Calculated properties

1. SrIn2As2 (P63/mmc), -2.4% uniaxial strain along [11-20]: PBEsol (remark: without LO-TO splitting) top zone-centre optical mode 208 1/cm
2. orthorhombic perovskite BaZrS$_{3}$, +3% isotropic strain within the (100) plane: r²SCAN (remark: without LO-TO splitting) top zone-centre optical mode 362 1/cm
3. CaC2 (I4/mmm): PET-OMat-S (machine-learned potential) ΔE$_{f}$ -0.08 eV per atom; vs experiment: formation enthalpy -59.8 kJ/mol, or -0.207 eV/atom (C11, 298 K)
4. ordered InP$_{0.5}$Sb$_{0.5}$ (#156): PBE (remark: doubtful) elastic constant C$_{44}$ 18.76 GPa, Voigt-Reuss-Hill Poisson ratio ν$_{VRH}$ 0.289, calculated Vickers hardness (empirical relation) 3.310 GPa, longitudinal wave speed c$_{L}$ in a polycrystal 3.814 km/s, isotropic aggregate V$_{S}$ 2.079 km/s, Debye temperature Θ$_{D}$ from the average sound velocity 219.1 K
5. CrCoB$_{2}$ (#31): SevenNet-l3i5 (machine-learned potential) lowest zone-center optical phonon frequency (negative if imaginary) 155.0 1/cm
6. Sr$_{2}$FeBiO$_{6}$ (#123): SevenNet-l3i5 (machine-learned potential) bulk modulus B 123 GPa
7. HfTa$_{2}$Nb$_{2}$C$_{5}$ (#1), Cm site ordering: AM05 DOS near E$_{F}$ (about ±0.4 eV) 0.310 states/eV per atom
8. ZrS2 (P21/c): PBEsol ΔE$_{f}$ -1.58 eV per atom; vs experiment: ZrS2 (trigonal, P-3m1): formation enthalpy -569 kJ/mol, or -1.97 eV/atom